Computed values

We ran ωB97X-D3(BJ) on gaseous NbFCl4⁻ (doublet, anion of: tetrachlorofluoroniobium) and found that its zero-point energy is 0.188 eV, its lowest harmonic wavenumber is 62 cm-1 and its highest harmonic wavenumber is 674 cm-1. When the aqueous conversion of [TeO2(OH)4]²⁻ (octahedral, singlet) to [TeO3(OH)2]²⁻ (trigonal bipyramidal, singlet) (any H2O consumed or released counted as liquid water) is calculated with ωB97M-V/SMD//B3LYP-D4 with no outer waters (remark: not checked against measurements), the standard Gibbs energy change at 25 °C is 4.3 kJ/mol. We ran GGA-PBEsol on wurtzite Al₀.₇₅Sc₀.₂₅N carrying Zn on the cation sublattice at 8.33% site occupancy and O on the anion sublattice at 8.33% site occupancy (cell and ions relaxed to zero stress, one Al₃₂Sc₁₂Zn₄N₄₄O₄ SQS cell, single ferroelectric domain) (remark: not checked against measurements) and found that its piezoelectric constant e33 is 2.44 C/m², its piezoelectric constant e31 is -0.73 C/m², its piezoelectric constant e15 is -0.29 C/m² and its piezoelectric constant e31,f of a clamped film is -2.17 C/m². We ran r2SCAN+rVV10 on the etch step (*O)3SiF + HF(g) + HF(g) → (*O)2SiF2 + *OH + HF(g) (HF breaking the Si-O back bond, with a second HF as the proton's relay) on amorphous SiO₂ terminated with free OH groups at 1.4 per nm² (Si site with initial bond lengths Si-F 1.58 Å and Si-O 1.63, 1.63, 1.65 Å, breaking the 1.65 Å bond, 1.45 nm² cell) (remark: one patch of a glass that a learned potential made; one site of one small amorphous model; the surface is metastable, as it has a lower form) and found that its calculated gap of the thin slab with its surface states (before the step) is 5.83 eV. When an isolated pair of neutral He and Na atoms (lowest electronic state found, classical scattering by the repulsive part of the potential, He striking Na at rest, by laboratory energy) is calculated with scalar-relativistic r2SCAN (remark: not checked against measurements), the nuclear stopping cross section (at 117 eV) is 28.8 eV Å², the nuclear stopping cross section (at 352 eV) is 31.6 eV Å², the nuclear stopping cross section (at 1174 eV) is 33.0 eV Å² and the nuclear stopping cross section (at 3522 eV) is 27.8 eV Å². When layered h-Al₀.₇₅Sc₀.₂₅N (constrained flat) with 6.25 cat.% Mg and charge-compensating nitrogen vacancies (2.08% of N sites) (fully relaxed, single Al₃₃Sc₁₂Mg₃N₄₇ SQS) is calculated with r2SCAN+rVV10, the effective coordination number of Al is 4.5, the mean bond length of Al is 1.966 Å, the effective coordination number of Sc is 4.7, the mean bond length of Sc is 2.103 Å, the effective coordination number of Mg is 4.2 and the mean bond length of Mg is 2.050 Å. We ran r2SCAN ΔSCF on r2SCAN+rVV10 geometries on a surface Si atom (bonded to 3 Si, and to O of the adsorbate; 0.2 Å below the adsorbate-free surface's top heavy atom) beside reacted SiMe3(OMe) (split into C3H9OSi (on Si) and CH3 (on Si)) on clean Si(100)-p(2×2) with buckled dimers (adsorption density 0.85 nm⁻²) (remark: its lab check passed, but had no case like this; other products may be lower) and found that its core-level Si 2p3/2 binding energy (from the vacuum level of the adsorbate-free surface, calibrated to one measured line) is 105.24 eV, its core-level Si 2p3/2 binding-energy shift (relative to the substrate's own line) is 0.99 eV, its initial-state part of the Si 2p3/2 shift (relative to the substrate's own line) is 0.64 eV and its final-state (screening) part of the Si 2p3/2 shift (relative to the substrate's own line) is 0.35 eV. We ran DD-RSH-CAM on a Ca-for-Sn substitution (CaSn) in Zn₂SnO₄ (P4₁22, #91) and found that its lowest stable charge is -2 e. We ran one-shot HSE06 on r2SCAN+rVV10 orbitals and geometries on a (111) slab in vacuum with 2 cation layers cleaved from bulk cubic HfO₂ (space group P-43m) (bare surfaces) (remark: not checked against measurements; the film left that phase as it relaxed, and what it became depends on the search) and found that its excess energy per surface area (mean of both faces, relative to the crystal) is 1.072 J/m² and its energy relative to the bulk monoclinic (P21/c) phase is 927.3 meV per cation. We ran PBEsol + Boltzmann transport with a constant relaxation time on ZrGa (I41/amd) (r2SCAN structure) (remark: the same calculation in r2SCAN missed its lab check on Hall coefficients for a constant mean free path; the mean Hall coefficient's sign depends on the scattering that is assumed; so anisotropic that a polycrystal's value can lie far from the mean) and found that its ordinary weak-field Hall coefficient at 295 K (negative if electron-like) (field along a) is 0.317 ×10⁻¹⁰ m³/C, its ordinary weak-field Hall coefficient at 295 K (negative if electron-like) (field along c) is 0.969 ×10⁻¹⁰ m³/C and its ordinary weak-field Hall coefficient at 295 K (negative if electron-like) (averaged over directions) is 0.534 ×10⁻¹⁰ m³/C. We ran B2GP-PLYP-D3(BJ)//ωB97X-D3(BJ) on gaseous Pt(O2CH)⁻ (singlet, rearranged, anion of: (formato)platinum) and found that its electronic energy of the triplet relative to the singlet is 0.59 eV. We ran scalar-relativistic PBE0 on an isolated neutral Si–As atom pair (lowest electronic state obtained, classical binary collision, repulsive part of the potential only, energy in the centre-of-mass frame) (remark: not checked against measurements) and found that its momentum-transfer cross section (at 100 eV) is 3.30 Å², its momentum-transfer cross section (at 300 eV) is 1.89 Å², its momentum-transfer cross section (at 1000 eV) is 0.965 Å² and its momentum-transfer cross section (at 3000 eV) is 0.446 Å². We ran RPBE ΔSCF on r2SCAN+rVV10 geometries on a C atom (bonded to 3 H and C; C-C 1.50 Å) of intact adsorbed acetylacetone (enol) on bare Rh(111) slab (adsorption density 1.01 nm⁻²) (remark: not checked against measurements) and found that its core-level C 1s binding-energy shift (relative to C bonded to 3 H and C in gaseous Hacac, 1.49 Å from its heavy neighbour, after adding the adsorbate-free surface's work function) is -1.65 eV. We ran r²SCAN on the Lu adatom on Al/Lu-terminated C15 Al2Lu(110) (ideal cut, lowest-energy termination) (remark: not checked against measurements; its lowest form is Lu on Al's site plus Al adatom; uses lower magnetic states in which it wasn't relaxed; a lower electronic state may exist; this ideal face wouldn't be stable in equilibrium) and found that its effective formation energy (against the bulk, stoichiometric crystal at 300 °C) is 0.47 eV. When the reaction Hf* + 4 F* + 2 HI(g) → Hf vacancy + HfF2I2(g) + 2 HF(g) at a top Hf atom (originally bonded to 6 F) on HfF₄ (100) surface (1.52 nm² surface cell) is calculated with RPBE//r2SCAN+rVV10 (remark: r2SCAN+rVV10 missed its lab check on which materials etch), the overall reaction energy per atom removed is 1.52 eV. We ran PBEsol ΔSCF on HSE06 geometries on a Si atom (bonded to 1 H at 1.49 Å, 1 O at 1.64 Å and 2 Si at 2.32 to 2.47 Å; bonded to the added H; 1.5 Å into the Si from the interface) at interstitial H (charge 0; spin moment 1 μB; 1.9 Å into the Si from the interface) in a stack of SiO₂/Si(001) (model 2) (remark: atoms' shifts narrowly missed their lab check; one small model of the interface; the frozen core made Si's shifts 12% too large in test molecules) and found that its initial-state part of the Si 2p shift (relative to the same atom without the defect) is -0.38 eV and its final-state (screening) part of the Si 2p shift (relative to the same atom without the defect) is 0.16 eV. When the gas-phase dissociative electron attachment e⁻ + As(SiMe3)Cl2 → As(SiMe3)Cl + Cl⁻ is calculated with r2SCAN-D4//ωB97X-D3(BJ) (remark: not checked against measurements), the thermochemical threshold energy at 0 K is -0.33 eV. When the gas-phase oxidative-addition TS for RhCl(PF₃)₂ + SiH₂Cl₂ → Rh(SiH₂Cl)Cl₂(PF₃)₂ (singlet PES) is calculated with ωB97X-D3(BJ), the magnitude of the imaginary frequency is 93 cm-1 and the total Hirshfeld charge on the first reactant's atoms is 0.01 e. We ran HSE06 (partly with r2SCAN force constants) + T-matrix and Boltzmann transport on an interstitial H atom (Hᵢ) in zinc-blende GaAs (F-43m, #216) (defects of charge -1, ignoring scattering from mobile carriers) (remark: the same calculation in r2SCAN missed its lab check on dopants that give free carriers; the defect's scattering is probably a little low; from a small supercell, whose images affect the defect strongly) and found that its lattice thermal conductivity at 300 K (1e17 defects/cm³) is 46.1 W/(m K), its lattice thermal conductivity at 300 K (1e18 defects/cm³) is 45.4 W/(m K), its lattice thermal conductivity at 300 K (1e19 defects/cm³) is 40.6 W/(m K), its lattice thermal conductivity at 300 K (1e20 defects/cm³) is 25.6 W/(m K) and its lattice thermal conductivity at 300 K (1e21 defects/cm³) is 10.7 W/(m K). We ran r2SCAN on HSE06 geometries on an O–C defect pair (Oᵢ–C(N)) in β-Si₃N₄ (charge 0, spin 1/2, on the N site with 3 Si at a mean 1.74 Å, about Cs symmetry, nucleus: N with 3 Si at 1.72 to 1.75 Å, 2.61 Å from the atom with the most spin, mean of 2 alike) (remark: in a test radical the isotropic part was over 25% off the all-electron value) and found that its isotropic ¹⁴N hyperfine coupling a is -0.64 MHz and its axial ¹⁴N hyperfine coupling b (A∥ = a + 2b) is 0.55 MHz. When the aqueous conversion of [Cr(H2O)6]²⁺ (octahedral, quintet) to [Cr(H2O)5]²⁺ (square pyramidal, quintet) (any H2O consumed or released counted as liquid water) is calculated with PBE0-D3(BJ)/SMD//B3LYP-D4 with no outer waters (remark: not checked against measurements), the standard Gibbs energy change at 25 °C is 0.2 kJ/mol. When the gas-phase dissociation MoF2(OH)⁺ → MoF2⁺ + OH is calculated with ωB97M-V//ωB97X-D3(BJ) (remark: not checked against measurements), the dissociation energy at 0 K is 4.41 eV. We ran r²SCAN on an interstitial Li atom (Liᵢ) in cubic BAs (F-43m, #216) (net charge +1 e) and found that its on-site force constant of Li (in any direction) is 7.5 eV/Å². When the vapor-phase conversion of MoBr₄ into MoH(NH₂)Br₄ via NH₃ oxidative addition is calculated with ωB97X-D3(BJ), the Hirshfeld charge on the Mo in the product is 0.56 e.